{"compound": "NaB2F7", "space_group": "Cmcm, No. 63", "method": "r2SCAN+rVV10", "ρ_calc [g/cm³]": 2.13, "atomization energy per atom [eV atom⁻¹]": 5.11}
{"compound": "Co3Ge4", "space_group": "I4_122, No. 98", "method": "DFT (r2SCAN)", "ρ_calc [g/cm³]": 8.04, "formation energy ΔE_cp relative to the most competing phases [meV/atom]": 77, "atomization energy per atom [eV atom⁻¹]": 4.26, "N(E_F) [per eV per atom]": 0.28}
{"compound": "KNi3InS2", "space_group": "R-3m", "method": "DFT (r2SCAN)", "volume [Å³ per atom]": 21}
{"compound": "RbIrPbH6", "space_group": "P6_3mc, No. 186", "method": "at 0 K, r2SCAN", "largest clamped electro-optic coefficient [pm/V]": 6.01, "maximum ratio of clamped n³r to the dielectric constant in the field direction [pm/V]": 5.10, "constant-strain EO figure of merit n³r in the most favorable direction [pm/V]": 52.7}
{"compound": "MoTc2Ge", "space_group": "P4_2/mmc, No. 131", "method": "DFT (r2SCAN)", "volume [Å³ per atom]": 14}
{"compound": "LiLuTi2O6", "space_group": "R3", "method": "hybrid DFT (HSE06)", "calculated smallest direct band-gap energy E_g,dir [eV]": 5.49, "ρ_calc [g/cm³]": 5.46, "formation energy ΔE_cp relative to the most competing phases [meV/atom]": 17}
{"compound": "CuSbBr", "space_group": "R-3m", "method": "r2SCAN+rVV10", "calculated energy band gap [eV]": 0.6}
{"compound": "high-temperature BaGeO3", "system": "gap: G0W0", "method": "the Bethe-Salpeter equation (on r2SCAN's bands)", "Bethe-Salpeter binding energy E_b of the first singlet exciton [eV]": 0.595, "energy of the first bright exciton relative to the lowest singlet exciton [meV]": 1, "splitting between the lowest singlet and the first non-dark singlet [meV]": 1, "total oscillator strength density of the lowest-lying bright exciton [per nm³]": 0.25, "oscillator strength f of the lowest-energy bright exciton, maximized over light polarization [per nm³]": 0.7}
{"compound": "PaO(IO4)", "space_group": "Pna21", "method": "hybrid DFT (HSE06)", "calculated energy band gap [eV]": 4.3}
{"compound": "NaBaP", "space_group": "P-62m, No. 189", "method": "DFT (r2SCAN)", "high-frequency relative permittivity": 7.31}
{"compound": "BiTi2NCl2", "space_group": "P2/m", "method": "DFT (r2SCAN)", "minimum ħω_p over polarizations [eV]": 0.35, "solar absorptivity of a planar surface [%]": 44, "−ε′/ε″ (633 nm)": 0.00, "R(633 nm) [%]": 49, "visible light transmittance of a film 10 nm thick [%]": 47}
{"compound": "RbMoO3Cl", "space_group": "Cm, No. 8", "method": "DFT (r2SCAN)", "formation energy per atom [eV atom⁻¹]": -2.1}
{"compound": "CsClO3", "space_group": "R3m, No. 160", "method": "at 0 K, r2SCAN", "largest clamped electro-optic coefficient [pm/V]": 2.69, "constant-strain EO figure of merit n³r in the most favorable direction [pm/V]": 10.5, "maximum ratio of clamped n³r to the dielectric constant in the field direction [pm/V]": 1.95}
{"compound": "RbAsF6", "space_group": "R-3, No. 148", "method": "DFT (r2SCAN)", "high-frequency relative permittivity": 1.97, "frequency of the lowest-lying optic mode at the zone centre [cm^-1]": 68, "ω_max(Γ) with LO–TO splitting [cm^-1]": 729}
{"compound": "Tl2Sr2(CO3)3", "space_group": "I213", "method": "DFT (r2SCAN)", "ρ_calc [g/cm³]": 5.37, "formation energy ΔE_cp relative to the most competing phases [meV/atom]": 27, "atomization energy per atom [eV atom⁻¹]": 5.48}
{"compound": "K4Pt3", "space_group": "R-3m", "method": "r2SCAN+rVV10", "formation energy per atom [eV atom⁻¹]": 0.1}
{"compound": "InS", "space_group": "C2/m, No. 12", "method": "rev-vdW-DF2", "ρ_calc [g/cm³]": 4.83, "measured": "InS (Pnnm): density = 5.18 g/cm³"}
{"compound": "LiCdO", "space_group": "R-3m, No. 166", "method": "a calculation of effective masses (r2SCAN on HSE06's structure, without spin-orbit coupling)", "abs(E_v↑ − E_v↓) [eV]": 0.00, "larger of the average electron and hole effective masses in r2SCAN [m0]": 0.46}
{"compound": "Mg2P2Se6", "space_group": "P2_1/c, No. 14", "method": "r2SCAN+rVV10", "ρ_calc [g/cm³]": 4.26, "atomization energy per atom [eV atom⁻¹]": 3.32}
{"compound": "PbTeO4", "space_group": "C2/c", "method": "hybrid DFT (HSE06)", "magnetic moment per atom [μ_B/atom]": 0.0}
{"compound": "Li2IrPt", "space_group": "P-6m2, No. 187", "method": "r2SCAN+rVV10", "formation energy per atom [eV atom⁻¹]": -0.4}
{"compound": "Sr3WO6", "space_group": "P2_1/c, No. 14", "method": "DFT (r2SCAN)", "ρ_calc [g/cm³]": 6.11, "formation energy ΔE_cp relative to the most competing phases [meV/atom]": 6, "atomization energy per atom [eV atom⁻¹]": 6.03}
{"compound": "YCI", "space_group": "C2/m, No. 12", "method": "r2SCAN+rVV10", "optical transmission window width above the lowest-energy plasmon [eV]": 0.35, "hyperbolic bandwidth [eV]": 1.83, "chroma √(a*² + b*²)": 17, "color coordinate L*": 55, "CIELAB a*": 16, "CIE 1976 colour parameter b*": 4}
{"compound": "matlockite-type CaBrF", "method": "r2SCAN+rVV10", "calculated energy band gap [eV]": 5.7}
{"compound": "NaSiBO4", "space_group": "R3c, No. 161", "method": "DFT (r2SCAN)", "high-frequency relative permittivity": 2.16}
{"compound": "epsilon-Ag3Sn", "method": "DFT (r2SCAN)", "fully quasi-harmonic mean linear thermal expansivity at T = 300 K computed with r2SCAN [ppm/K]": 30.2, "percentage of the positive CTE contribution offset by negative-Grüneisen modes at 300 K (r2SCAN) [%]": 0.0, "Young's modulus times the square of the r2SCAN mean linear thermal expansion coefficient at 300 K [J/(m³ K²)]": 41.1, "measured": "linear thermal expansion coefficient = 21 10⁻⁶/K (298 to 333 K)"}
{"compound": "RbCuSe", "space_group": "Cmcm, No. 63", "system": "element: Cu", "method": "PET-OMAD, harmonic (on a structure that the potential relaxed and DFT didn't)", "frequency of the softest zone-centre optic mode with a machine-learning interatomic potential (negative when imaginary) [cm^-1]": 26, "highest Γ-point phonon frequency without LO-TO splitting (machine-learning potential) [cm^-1]": 338, "lowest phonon frequency at cell-doubling wavevectors from a machine-learning potential (negative if imaginary) [cm^-1]": 18, "imaginary soft-mode frequency from an ML potential (most negative value, 0 if none) [cm^-1]": 0, "maximum phonon frequency (machine-learning potential) [cm^-1]": 342, "MLIP-predicted mean phonon wavenumber [cm^-1]": 109}
{"compound": "Sn3TaS8", "space_group": "P-3m1, No. 164", "system": "wavelength: 633, thickness: 200", "method": "PBEsol, for the best-conducting or the mean polarisation", "lowest plasmon resonance energy (max-conductivity or avg. polarization) [eV]": 0.80}
{"compound": "Ba2BeSi3", "space_group": "P-6m2, No. 187", "method": "DFT (r2SCAN)", "volume [Å³ per atom]": 25}
{"compound": "PbI2", "space_group": "P4/nmm", "method": "rev-vdW-DF2", "ρ_calc [g/cm³]": 6.64, "formation energy ΔE_cp relative to the most competing phases [meV/atom]": 136, "measured": "PbI2 (2H, P-3m1): density = 6.16 g/cm³"}
{"compound": "Cs3AgSi4", "space_group": "Pmmn, No. 59", "system": "temperature: 300", "method": "Boltzmann equation in PET-MAD, on a structure that the potential relaxed and DFT didn't", "mean phonon thermal conductivity κ_ph at 300 K from the Peierls-Boltzmann equation with a learned interatomic potential [W/m·K]": 0.34, "lattice thermal conductivity along the most conductive direction at 300 K from the Boltzmann transport equation with a machine-learned potential [W/m·K]": 0.46, "κ_L along the lowest-κ direction at 300 K (MLIP, BTE) [W/m·K]": 0.24, "max-to-min anisotropy ratio of the phonon thermal conductivity at 300 K from BTE calculations with a machine-learned force field": 1.95, "directionally averaged lattice thermal conductivity κ_L of the isotopically pure crystal at 300 K from the phonon BTE with an ML potential [W/m·K]": 0.34, "mean relative phonon linewidth at 300 K (BTE, machine-learning potential) [%]": 6.5}
{"compound": "Sr(OH)Cl", "space_group": "P6_3mc, No. 186", "method": "the Bethe-Salpeter equation (on r2SCAN's bands)", "total oscillator strength density of the lowest-lying bright exciton [per nm³]": 6.89, "singlet–triplet exchange splitting of the lowest exciton [meV]": 247.8, "oscillator strength f of the lowest-energy bright exciton, maximized over light polarization [per nm³]": 10.3, "Bethe-Salpeter binding energy E_b of the first singlet exciton [eV]": 0.919, "energy of the first bright exciton relative to the lowest singlet exciton [meV]": 0.000, "splitting between the lowest singlet and the first non-dark singlet [meV]": 0.000}